Relaxed structures from a DFT study of RhO(chd) adsorbed on Rh(100)

They can include metastable forms and reference structures, such as a clean host or a free molecule. Learned potentials proposed many of the starting structures, and made any amorphous part.

A slab (C6H8ORh81), relaxed in rev-vdW-DF2 with the first 48 atoms held:
96
Lattice="10.7803 0 0 0 10.7803 0 0 0 27.5" pbc="T T F"
Rh 0 0 6
Rh 2.695 0 6
Rh 5.39 0 6
Rh 8.085 0 6
Rh 0 2.695 6
Rh 2.695 2.695 6
Rh 5.39 2.695 6
Rh 8.085 2.695 6
Rh 0 5.39 6
Rh 2.695 5.39 6
Rh 5.39 5.39 6
Rh 8.085 5.39 6
Rh 0 8.085 6
Rh 2.695 8.085 6
Rh 5.39 8.085 6
Rh 8.085 8.085 6
Rh 1.347 1.347 7.906
Rh 4.043 1.347 7.906
Rh 6.738 1.347 7.906
Rh 9.433 1.347 7.906
Rh 1.347 4.043 7.906
Rh 4.043 4.043 7.906
Rh 6.738 4.043 7.906
Rh 9.433 4.043 7.906
Rh 1.347 6.738 7.906
Rh 4.043 6.738 7.906
Rh 6.738 6.738 7.906
Rh 9.433 6.738 7.906
Rh 1.347 9.433 7.906
Rh 4.043 9.433 7.906
Rh 6.738 9.433 7.906
Rh 9.433 9.433 7.906
Rh 0 0 9.811
Rh 2.695 0 9.811
Rh 5.39 0 9.811
Rh 8.085 0 9.811
Rh 0 2.695 9.811
Rh 2.695 2.695 9.811
Rh 5.39 2.695 9.811
Rh 8.085 2.695 9.811
Rh 0 5.39 9.811
Rh 2.695 5.39 9.811
Rh 5.39 5.39 9.811
Rh 8.085 5.39 9.811
Rh 0 8.085 9.811
Rh 2.695 8.085 9.811
Rh 5.39 8.085 9.811
Rh 8.085 8.085 9.811
Rh 1.344 1.347 11.74
Rh 4.034 1.348 11.722
Rh 6.729 1.347 11.724
Rh 9.421 1.349 11.746
Rh 4.034 4.048 11.721
Rh 6.736 4.048 11.722
Rh 9.437 4.037 11.74
Rh 1.345 6.733 11.734
Rh 4.041 6.736 11.726
Rh 6.737 6.738 11.723
Rh 9.434 6.738 11.734
Rh 1.34 9.441 11.741
Rh 4.034 9.428 11.719
Rh 6.736 9.428 11.722
Rh 9.439 9.442 11.741
Rh 1.34 4.025 11.754
Rh 5.376 2.706 13.537
Rh 8.03 2.713 13.547
Rh 5.375 10.77 13.544
Rh 2.728 2.701 13.586
Rh 2.702 5.395 13.555
Rh 5.385 5.393 13.553
Rh 8.076 5.398 13.554
Rh 10.776 5.394 13.553
Rh 2.702 8.08 13.555
Rh 5.387 8.082 13.551
Rh 8.078 8.079 13.553
Rh 10.779 8.085 13.552
Rh 2.732 10.755 13.569
Rh 8.032 10.765 13.55
Rh 10.74 2.753 13.685
Rh 10.759 10.726 13.677
O 10.278 1.33 15.01
Rh 1.461 1.405 15.482
H 4.612 10.608 16.035
H 4.205 2.261 16.103
H 2.734 9.261 16.201
C 3.457 1.576 16.515
C 3.942 0.183 16.843
C 2.774 9.983 17.04
H 0.559 10.068 17.146
C 1.453 10.699 17.119
C 2.388 2.15 17.256
H 2.309 3.221 17.45
C 1.328 1.248 17.61
H 4.568 0.242 17.754
H 2.913 9.374 17.953
H 0.407 1.617 18.063

A slab (C6H8ORh81), relaxed in rev-vdW-DF2 with the first 48 atoms held:
96
Lattice="10.7803 0 0 0 10.7803 0 0 0 27.5" pbc="T T F"
Rh 0 0 6
Rh 2.695 0 6
Rh 5.39 0 6
Rh 8.085 0 6
Rh 0 2.695 6
Rh 2.695 2.695 6
Rh 5.39 2.695 6
Rh 8.085 2.695 6
Rh 0 5.39 6
Rh 2.695 5.39 6
Rh 5.39 5.39 6
Rh 8.085 5.39 6
Rh 0 8.085 6
Rh 2.695 8.085 6
Rh 5.39 8.085 6
Rh 8.085 8.085 6
Rh 1.347 1.347 7.906
Rh 4.043 1.347 7.906
Rh 6.738 1.347 7.906
Rh 9.433 1.347 7.906
Rh 1.347 4.043 7.906
Rh 4.043 4.043 7.906
Rh 6.738 4.043 7.906
Rh 9.433 4.043 7.906
Rh 1.347 6.738 7.906
Rh 4.043 6.738 7.906
Rh 6.738 6.738 7.906
Rh 9.433 6.738 7.906
Rh 1.347 9.433 7.906
Rh 4.043 9.433 7.906
Rh 6.738 9.433 7.906
Rh 9.433 9.433 7.906
Rh 0 0 9.811
Rh 2.695 0 9.811
Rh 5.39 0 9.811
Rh 8.085 0 9.811
Rh 0 2.695 9.811
Rh 2.695 2.695 9.811
Rh 5.39 2.695 9.811
Rh 8.085 2.695 9.811
Rh 0 5.39 9.811
Rh 2.695 5.39 9.811
Rh 5.39 5.39 9.811
Rh 8.085 5.39 9.811
Rh 0 8.085 9.811
Rh 2.695 8.085 9.811
Rh 5.39 8.085 9.811
Rh 8.085 8.085 9.811
Rh 9.433 1.348 11.743
Rh 1.335 1.357 11.744
Rh 4.043 1.35 11.733
Rh 6.751 1.356 11.745
Rh 1.343 4.041 11.733
Rh 4.043 4.042 11.733
Rh 6.742 4.04 11.734
Rh 9.433 4.05 11.749
Rh 1.351 6.737 11.726
Rh 4.043 6.738 11.725
Rh 6.734 6.737 11.726
Rh 9.433 6.746 11.727
Rh 1.354 9.439 11.717
Rh 4.043 9.433 11.724
Rh 6.731 9.438 11.717
Rh 9.433 9.442 11.722
Rh 0.006 8.102 13.542
Rh 8.079 8.102 13.542
Rh 2.693 2.698 13.55
Rh 5.392 2.698 13.55
Rh 0.019 5.442 13.552
Rh 2.704 5.397 13.553
Rh 5.381 5.397 13.553
Rh 8.066 5.441 13.552
Rh 2.696 8.09 13.552
Rh 5.389 8.09 13.552
Rh 0.025 10.735 13.575
Rh 8.062 10.735 13.576
Rh 2.702 10.775 13.552
Rh 5.384 10.775 13.552
Rh 0.056 2.722 13.692
Rh 8.029 2.718 13.692
O 9.431 3.309 14.988
Rh 9.438 1.3 15.403
H 8.214 9.752 16.515
H 10.772 9.821 16.529
C 8.751 10.642 16.85
H 7.022 1.146 16.911
H 1.059 1.278 16.936
C 10.184 10.68 16.858
C 8.093 1.094 17.126
C 10.77 1.166 17.141
H 8.219 3.069 17.925
H 10.529 3.132 17.939
C 8.627 2.072 18.144
C 10.172 2.114 18.153
H 8.236 1.792 19.14
H 10.566 1.855 19.153

A slab (C6H8ORh81), relaxed in rev-vdW-DF2 with the first 48 atoms held:
96
Lattice="10.7803 0 0 0 10.7803 0 0 0 27.5" pbc="T T F"
Rh 0 0 6
Rh 2.695 0 6
Rh 5.39 0 6
Rh 8.085 0 6
Rh 0 2.695 6
Rh 2.695 2.695 6
Rh 5.39 2.695 6
Rh 8.085 2.695 6
Rh 0 5.39 6
Rh 2.695 5.39 6
Rh 5.39 5.39 6
Rh 8.085 5.39 6
Rh 0 8.085 6
Rh 2.695 8.085 6
Rh 5.39 8.085 6
Rh 8.085 8.085 6
Rh 1.347 1.347 7.906
Rh 4.043 1.347 7.906
Rh 6.738 1.347 7.906
Rh 9.433 1.347 7.906
Rh 1.347 4.043 7.906
Rh 4.043 4.043 7.906
Rh 6.738 4.043 7.906
Rh 9.433 4.043 7.906
Rh 1.347 6.738 7.906
Rh 4.043 6.738 7.906
Rh 6.738 6.738 7.906
Rh 9.433 6.738 7.906
Rh 1.347 9.433 7.906
Rh 4.043 9.433 7.906
Rh 6.738 9.433 7.906
Rh 9.433 9.433 7.906
Rh 0 0 9.811
Rh 2.695 0 9.811
Rh 5.39 0 9.811
Rh 8.085 0 9.811
Rh 0 2.695 9.811
Rh 2.695 2.695 9.811
Rh 5.39 2.695 9.811
Rh 8.085 2.695 9.811
Rh 0 5.39 9.811
Rh 2.695 5.39 9.811
Rh 5.39 5.39 9.811
Rh 8.085 5.39 9.811
Rh 0 8.085 9.811
Rh 2.695 8.085 9.811
Rh 5.39 8.085 9.811
Rh 8.085 8.085 9.811
Rh 1.339 1.343 11.722
Rh 4.041 1.34 11.719
Rh 6.742 1.354 11.738
Rh 9.426 1.361 11.747
Rh 1.338 4.043 11.724
Rh 4.035 4.043 11.721
Rh 6.728 4.042 11.746
Rh 9.432 4.045 11.744
Rh 1.336 6.74 11.721
Rh 4.042 6.746 11.719
Rh 6.746 6.728 11.745
Rh 9.422 6.729 11.745
Rh 1.346 9.434 11.725
Rh 4.042 9.432 11.724
Rh 6.738 9.433 11.733
Rh 9.43 9.437 11.733
Rh 2.688 2.687 13.534
Rh 5.342 2.679 13.544
Rh 2.687 5.398 13.541
Rh 5.332 5.405 13.547
Rh 8.082 0 13.553
Rh 0.032 2.68 13.586
Rh 0.043 5.42 13.58
Rh 0.006 8.091 13.553
Rh 2.692 8.086 13.552
Rh 5.381 8.092 13.553
Rh 8.082 8.094 13.553
Rh 0.007 10.773 13.554
Rh 2.692 10.778 13.552
Rh 5.381 10.775 13.553
Rh 8.057 2.636 13.683
Rh 8.05 5.46 13.676
O 7.648 4.057 15.021
Rh 9.57 3.942 15.511
H 1.529 2.938 15.921
H 1.088 5.336 16.432
C 0.636 3.181 16.511
C 0.407 4.555 16.78
H 0.15 1.137 16.912
C 0.155 2.099 17.447
C 9.941 4.885 17.417
H 9.636 5.924 17.549
C 9.066 3.796 17.647
H 8.799 1.682 17.653
H 8.022 4.03 17.879
C 9.537 2.412 18.018
H 0.897 1.998 18.26
H 9.534 2.32 19.121

A slab (C6H8ORh81), relaxed in rev-vdW-DF2 with the first 48 atoms held:
96
Lattice="10.7803 0 0 0 10.7803 0 0 0 27.5" pbc="T T F"
Rh 0 0 6
Rh 2.695 0 6
Rh 5.39 0 6
Rh 8.085 0 6
Rh 0 2.695 6
Rh 2.695 2.695 6
Rh 5.39 2.695 6
Rh 8.085 2.695 6
Rh 0 5.39 6
Rh 2.695 5.39 6
Rh 5.39 5.39 6
Rh 8.085 5.39 6
Rh 0 8.085 6
Rh 2.695 8.085 6
Rh 5.39 8.085 6
Rh 8.085 8.085 6
Rh 1.347 1.347 7.906
Rh 4.043 1.347 7.906
Rh 6.738 1.347 7.906
Rh 9.433 1.347 7.906
Rh 1.347 4.043 7.906
Rh 4.043 4.043 7.906
Rh 6.738 4.043 7.906
Rh 9.433 4.043 7.906
Rh 1.347 6.738 7.906
Rh 4.043 6.738 7.906
Rh 6.738 6.738 7.906
Rh 9.433 6.738 7.906
Rh 1.347 9.433 7.906
Rh 4.043 9.433 7.906
Rh 6.738 9.433 7.906
Rh 9.433 9.433 7.906
Rh 0 0 9.811
Rh 2.695 0 9.811
Rh 5.39 0 9.811
Rh 8.085 0 9.811
Rh 0 2.695 9.811
Rh 2.695 2.695 9.811
Rh 5.39 2.695 9.811
Rh 8.085 2.695 9.811
Rh 0 5.39 9.811
Rh 2.695 5.39 9.811
Rh 5.39 5.39 9.811
Rh 8.085 5.39 9.811
Rh 0 8.085 9.811
Rh 2.695 8.085 9.811
Rh 5.39 8.085 9.811
Rh 8.085 8.085 9.811
Rh 1.347 1.347 11.724
Rh 4.043 1.348 11.733
Rh 9.431 1.348 11.725
Rh 6.735 1.351 11.733
Rh 1.346 4.035 11.719
Rh 4.046 4.049 11.738
Rh 9.424 4.038 11.722
Rh 6.731 4.056 11.747
Rh 1.34 6.738 11.721
Rh 4.033 6.737 11.746
Rh 6.737 6.74 11.745
Rh 9.423 6.738 11.724
Rh 1.347 9.441 11.719
Rh 4.051 9.423 11.745
Rh 6.727 9.424 11.745
Rh 9.421 9.435 11.721
Rh 2.647 5.374 13.544
Rh 10.774 5.382 13.534
Rh 2.637 8.1 13.548
Rh 10.772 8.093 13.541
Rh 2.687 0.007 13.553
Rh 5.387 0.009 13.553
Rh 8.091 0.005 13.553
Rh 10.777 0.001 13.552
Rh 2.687 2.69 13.553
Rh 5.387 2.696 13.553
Rh 8.093 2.687 13.553
Rh 10.777 2.693 13.552
Rh 8.117 5.374 13.585
Rh 8.129 8.113 13.582
Rh 5.36 5.333 13.684
Rh 5.356 8.155 13.676
O 4.956 6.755 15.023
Rh 6.877 6.626 15.512
H 9.603 5.571 15.9
H 9.202 7.968 16.445
C 8.714 5.82 16.494
C 8.509 7.194 16.784
H 8.198 3.778 16.868
C 8.218 4.733 17.416
C 7.271 7.536 17.43
H 6.074 4.349 17.61
C 6.378 6.458 17.646
H 6.985 8.578 17.581
H 5.34 6.707 17.887
C 6.825 5.059 17.992
H 8.959 4.611 18.227
H 6.817 4.945 19.093

A slab (C6H8ORh81), relaxed in rev-vdW-DF2 with the first 48 atoms held:
96
Lattice="10.7803 0 0 0 10.7803 0 0 0 27.5" pbc="T T F"
Rh 0 0 6
Rh 2.695 0 6
Rh 5.39 0 6
Rh 8.085 0 6
Rh 0 2.695 6
Rh 2.695 2.695 6
Rh 5.39 2.695 6
Rh 8.085 2.695 6
Rh 0 5.39 6
Rh 2.695 5.39 6
Rh 5.39 5.39 6
Rh 8.085 5.39 6
Rh 0 8.085 6
Rh 2.695 8.085 6
Rh 5.39 8.085 6
Rh 8.085 8.085 6
Rh 1.347 1.347 7.906
Rh 4.043 1.347 7.906
Rh 6.738 1.347 7.906
Rh 9.433 1.347 7.906
Rh 1.347 4.043 7.906
Rh 4.043 4.043 7.906
Rh 6.738 4.043 7.906
Rh 9.433 4.043 7.906
Rh 1.347 6.738 7.906
Rh 4.043 6.738 7.906
Rh 6.738 6.738 7.906
Rh 9.433 6.738 7.906
Rh 1.347 9.433 7.906
Rh 4.043 9.433 7.906
Rh 6.738 9.433 7.906
Rh 9.433 9.433 7.906
Rh 0 0 9.811
Rh 2.695 0 9.811
Rh 5.39 0 9.811
Rh 8.085 0 9.811
Rh 0 2.695 9.811
Rh 2.695 2.695 9.811
Rh 5.39 2.695 9.811
Rh 8.085 2.695 9.811
Rh 0 5.39 9.811
Rh 2.695 5.39 9.811
Rh 5.39 5.39 9.811
Rh 8.085 5.39 9.811
Rh 0 8.085 9.811
Rh 2.695 8.085 9.811
Rh 5.39 8.085 9.811
Rh 8.085 8.085 9.811
Rh 4.05 1.339 11.726
Rh 6.755 1.334 11.747
Rh 1.35 1.351 11.721
Rh 9.434 1.352 11.731
Rh 1.349 4.046 11.715
Rh 4.041 4.041 11.721
Rh 6.743 4.046 11.723
Rh 9.435 4.046 11.72
Rh 1.346 6.738 11.722
Rh 4.039 6.736 11.732
Rh 9.426 6.741 11.718
Rh 1.348 9.438 11.728
Rh 9.423 9.448 11.743
Rh 6.728 6.754 11.759
Rh 4.056 9.423 11.759
Rh 6.738 9.431 11.768
Rh 0.025 0.009 13.546
Rh 2.699 0.014 13.548
Rh 0.017 2.715 13.541
Rh 5.385 2.698 13.542
Rh 5.388 5.349 13.547
Rh 8.096 5.396 13.548
Rh 10.769 8.078 13.54
Rh 5.385 0.052 13.591
Rh 2.697 2.695 13.55
Rh 8.096 2.73 13.553
Rh 2.683 5.376 13.551
Rh 10.778 5.394 13.551
Rh 2.642 8.081 13.553
Rh 8.125 8.081 13.585
Rh 8.135 0.066 13.737
Rh 5.306 8.019 13.667
Rh 6.657 9.348 15.414
H 9.836 0.593 15.61
O 5.156 8.188 15.551
C 8.749 0.413 15.78
H 5.966 1.571 15.831
H 8.173 2.527 15.82
C 8.061 1.602 16.433
H 9.275 9.158 16.431
C 8.497 9.926 16.453
C 6.584 1.344 16.734
C 6.336 10.714 17.187
H 8.597 1.814 17.381
C 7.393 9.793 17.361
H 6.222 2.042 17.51
H 5.383 10.506 17.681
H 7.303 8.927 18.02

A slab (C6H8ORh81), relaxed in rev-vdW-DF2 with the first 48 atoms held:
96
Lattice="10.7803 0 0 0 10.7803 0 0 0 27.5" pbc="T T F"
Rh 0 0 6
Rh 2.695 0 6
Rh 5.39 0 6
Rh 8.085 0 6
Rh 0 2.695 6
Rh 2.695 2.695 6
Rh 5.39 2.695 6
Rh 8.085 2.695 6
Rh 0 5.39 6
Rh 2.695 5.39 6
Rh 5.39 5.39 6
Rh 8.085 5.39 6
Rh 0 8.085 6
Rh 2.695 8.085 6
Rh 5.39 8.085 6
Rh 8.085 8.085 6
Rh 1.347 1.347 7.906
Rh 4.043 1.347 7.906
Rh 6.738 1.347 7.906
Rh 9.433 1.347 7.906
Rh 1.347 4.043 7.906
Rh 4.043 4.043 7.906
Rh 6.738 4.043 7.906
Rh 9.433 4.043 7.906
Rh 1.347 6.738 7.906
Rh 4.043 6.738 7.906
Rh 6.738 6.738 7.906
Rh 9.433 6.738 7.906
Rh 1.347 9.433 7.906
Rh 4.043 9.433 7.906
Rh 6.738 9.433 7.906
Rh 9.433 9.433 7.906
Rh 0 0 9.811
Rh 2.695 0 9.811
Rh 5.39 0 9.811
Rh 8.085 0 9.811
Rh 0 2.695 9.811
Rh 2.695 2.695 9.811
Rh 5.39 2.695 9.811
Rh 8.085 2.695 9.811
Rh 0 5.39 9.811
Rh 2.695 5.39 9.811
Rh 5.39 5.39 9.811
Rh 8.085 5.39 9.811
Rh 0 8.085 9.811
Rh 2.695 8.085 9.811
Rh 5.39 8.085 9.811
Rh 8.085 8.085 9.811
Rh 1.348 1.345 11.721
Rh 4.044 1.345 11.728
Rh 9.424 1.333 11.738
Rh 6.739 1.355 11.737
Rh 1.353 4.039 11.71
Rh 4.043 4.048 11.717
Rh 9.438 4.038 11.719
Rh 6.74 4.053 11.726
Rh 1.355 6.739 11.711
Rh 6.747 6.75 11.745
Rh 4.051 6.757 11.725
Rh 9.432 6.755 11.748
Rh 1.345 9.434 11.725
Rh 4.055 9.447 11.735
Rh 6.748 9.418 11.76
Rh 9.413 9.44 11.767
Rh 2.68 0.005 13.547
Rh 0.01 2.694 13.545
Rh 2.689 2.705 13.55
Rh 5.373 2.745 13.539
Rh 8.102 2.732 13.539
Rh 0.036 5.364 13.524
Rh 2.697 5.391 13.543
Rh 5.375 5.399 13.548
Rh 0.05 8.09 13.546
Rh 2.695 8.076 13.548
Rh 0.008 0.015 13.552
Rh 8.109 5.375 13.597
Rh 5.353 8.052 13.584
Rh 5.31 0.042 13.659
Rh 8.135 0.056 13.692
Rh 8.178 7.983 13.735
O 6.675 0.448 15.033
Rh 6.691 9.301 15.4
H 5.627 6.269 15.601
C 8.458 5.729 15.653
C 8.803 7.164 15.681
H 9.887 7.378 15.689
H 9.346 5.083 15.781
H 6.946 4.309 16.304
C 8.005 8.051 16.524
C 7.316 5.313 16.568
C 6.161 6.317 16.589
C 6.668 7.715 16.876
H 8.544 8.834 17.073
H 5.404 6.029 17.334
H 7.734 5.238 17.594
H 6.221 8.225 17.737
